## an O vacancy with added F near the interface of SiO2 on relaxed Si0.5Ge0.5(001), 0.0 Å into the amorphous SiO2 from interface 1
HISS results
remark: one site in one model; its depth differs with its charge; the same calculation in HSE06 missed its lab check
+1/-1 trap level above the Si0.5Ge0.5 valence band edge: 0.74 eV

## monoclinic (P21/c) HfO2 with La on 6.25% of the cation sites and Ta on 6.25% of the cation sites, clamped to the polar phase's (001) plane at -2% biaxial strain, in its own lowest orientation, one quasi-random Hf28La2Ta2O64 cell
HSE06 on r²SCAN+rVV10 geometries results
remark: not checked against measurements
theoretical band gap (counting any defect levels): 5.22 eV